{"formula": "Ti₂FeRu₅B₂", "sg": "P4/mbm", "xc": "r²SCAN", "maximum local magnetic moment [Bohr magnetons]": 2.95, "magnetization [T]": 0.00, "unsigned degree of spin polarisation at EF [%]": 0.00, "ferromagnetic stabilization energy relative to the lowest competing magnetic order [meV per magnetic atom]": -43}
{"formula": "Re₂TcO₆", "sg": "P-31m", "xc": "r²SCAN", "maximum local magnetic moment [Bohr magnetons]": 1.52, "magnetization [T]": 0.00, "ferromagnetic stabilization energy relative to the lowest competing magnetic order [meV per magnetic atom]": -54.6}
{"formula": "Al2O3", "sg": "Pna21", "xc": "r²SCAN", "heat of formation [eV atom⁻¹]": -3.3, "experiment": "formation enthalpy -397 kcal/mol (κ, 298 K)"}
{"formula": "La₄Mn₈GeSi₃C₄", "sg": "Pmm2", "xc": "r²SCAN", "volume per atom [Å³/atom]": 16}
{"formula": "Na₃VH₆", "sg": "P2₁/c", "xc": "r²SCAN+rVV10", "remark": "the magnetic order is undecided", "maximum local magnetic moment [Bohr magnetons]": 1.29, "magnetization [T]": 0.20, "ferromagnetic stabilization energy relative to the lowest competing magnetic order [meV per magnetic atom]": 1}
{"formula": "Zn₃WO₆", "sg": "P1", "xc": "r²SCAN", "volume per atom [Å³/atom]": 12}
{"formula": "NiRuSbO6", "sg": "Cmmm", "case": "(110) surface", "xc": "r²SCAN+U", "remark": "may be polar", "surface energy per unit area [J/m^2]": 1.4}
{"formula": "LiSiPS", "sg": "Pca21", "xc": "r²SCAN", "net magnetization [Bohr magnetons per atom]": 0.0}
{"formula": "SnMo₂O₇", "sg": "C2/c", "xc": "r²SCAN+rVV10", "crystallographic density Dx [g/cm3]": 6.02, "energy above the lowest-energy combination of other phases [meV/atom]": 33, "cohesive energy Ec [eV atom⁻¹]": 5.59, "N(EF) [per eV per atom]": 0.31}
{"formula": "Rh₇IrAl₈", "sg": "R3m", "xc": "r²SCAN", "G [GPa]": 70, "Young's modulus E [GPa]": 187}
{"formula": "Si₆B₇P₇H₃₆", "sg": "R3m", "xc": "DD-r²SCANH", "calculated energy gap [eV]": 7.2}
{"formula": "Mg₂VO₃", "sg": "P2₁/m", "xc": "r²SCAN+U", "heat of formation [eV atom⁻¹]": -2.7}
{"formula": "LaGaSiO5", "sg": "C2/c", "case": "no spin", "xc": "r²SCAN", "calculated smallest direct gap [eV]": 5.12}
{"formula": "MnScN₂", "sg": "P2₁/c", "xc": "r²SCAN", "maximum local magnetic moment [Bohr magnetons]": 3.26, "magnetization [T]": 0.00, "unsigned degree of spin polarisation at EF [%]": 0.00, "ferromagnetic stabilization energy relative to the lowest competing magnetic order [meV per magnetic atom]": -130}
{"formula": "BaHfTe2", "sg": "Pmmn", "xc": "r²SCAN", "remark": "the magnetic order is undecided", "maximum local magnetic moment [Bohr magnetons]": 0.14, "magnetization [T]": 0.02, "unsigned degree of spin polarisation at EF [%]": 42}
{"formula": "Ag₃RuCl₆", "sg": "R-3m", "xc": "r²SCAN+rVV10", "crystallographic density Dx [g/cm3]": 4.26, "energy above the lowest-energy combination of other phases [meV/atom]": 96, "cohesive energy Ec [eV atom⁻¹]": 3.04}